Calculated properties

## Al2CuNi [Fm-3m], Zn substitutional on Al (Zn_Al), 1 in 16
WC results
density of states within about 0.4 eV of the Fermi level: 0.252 states/eV per atom

## La4SrTe5 [I4/mmm], neutral Te monovacancy (V_Te) (next to 5 La and 1 Sr), 30-atom cell
DFT-r2SCAN results
mean outward shift of the defect site's first shell of neighbours: -0.029 Å
largest shift of a host atom: 0.150 Å

## ZnMg4Ca2 [R-3m], (0001) face, 14.8 Å film
DFT-r2SCAN results
work function: 3.82 eV

## Sc3Te2Se2 [C2/m]
DFT-r2SCAN results
lattice constant a: 13.08 Å
lattice constant b: 3.927 Å
lattice constant c: 7.020 Å
density: 5.109 g/cm³
mean distance to the nearest neighbour: 2.785 Å
β of the conventional cell: 98.93 °

## SnLaSe [P4/nmm], neutral Sn antisite on the La site (Sn_La), 24-atom cell, from the pure elements
DFT-r2SCAN results
defect formation energy: 4.64 eV

## Hf2ZnC [P63/mmc], (10-10) surface, 11.2 Å film
DFT-PBEsol results
density of states within about 0.2 eV of the Fermi level: 0.701 states/eV per atom

## Ru2Si [Pnma], Mn substitutional on Si (Mn_Si), 1 in 8
GAM results
remark: doubtful: it includes the strain energy of another functional's geometry
substitution energy: 3.00 eV

## GaFrP [Immm], neutral Ga antisite on the P site (Ga_P), 30-atom cell
DFT-PBEsol results
density of states within about 0.4 eV of the Fermi level: 0.255 states/eV per atom